Simulation summary

At the r2SCAN meta-GGA level, the (10-14) face of Ag16O48Ta15W [R-3, No. 148] shows a surface energy σ of 1.25 J m⁻².
According to r2SCAN+rVV10, the (001) face of stannite CdCu2SiTe4 (remark: may be polar) has a surface energy σ of 1.00 J m⁻².
At the r2SCAN meta-GGA level, the (110) surface of Hf3TaRu4 [Im-3m] shows a surface energy σ of 2.30 J m⁻².
At the r2SCAN meta-GGA level, the (321) surface of SnGeO4 [I41md] shows a surface energy σ of 1.31 J m⁻².
According to r2SCAN meta-GGA, the (10-11) surface of Ga(IO3)3 [P63] (remark: may be polar) has a surface energy σ of 0.70 J m⁻².
At the r2SCAN meta-GGA level, the (11-1) face of BiRhSb [P2_1/c, No. 14] shows a surface energy σ of 0.97 J m⁻².
According to r2SCAN meta-GGA, the (110) surface of HfPdCuIn [F-43m] has a surface energy σ of 1.61 J m⁻².
According to r2SCAN+rVV10, the (102) face of Ag3GeTe4 [I-42m, No. 121] has a surface energy σ of 0.33 J m⁻².
At the r2SCAN meta-GGA level, the (10-1) face of Nb48SbSi15 [P1, No. 1] shows a surface energy σ of 2.40 J m⁻².
According to r2SCAN+rVV10, the (100) face of As4Cd2SiSn [I-4, No. 82] has a surface energy σ of 0.85 J m⁻².
At the r2SCAN+rVV10 level, the (10-12) face of Cl7CsMo3 [P-31c, No. 163] shows a surface energy σ of 0.20 J m⁻².
At the DFT (PBEsol) level, the (102) face of RhSb16Si7Zn8 [I-4, No. 82] shows a surface energy σ of 0.63 J m⁻².
According to r2SCAN meta-GGA, the (11-22) face of hexagonal perovskite Ba3MgO9Ru2 has a surface energy σ of 1.20 J m⁻².
At the r2SCAN+rVV10 level, the (001) face of AlAsGaP [I2_12_12_1, No. 24] shows a surface energy σ of 1.21 J m⁻².
According to r2SCAN meta-GGA, the (-111) surface of Mg8Hg3SnSe12 [P1] (remark: may be polar) has a surface energy σ of 0.42 J m⁻².
According to r2SCAN+U, the (010) face of double perovskite Ca2FeO6Sb has a surface energy σ of 1.42 J m⁻².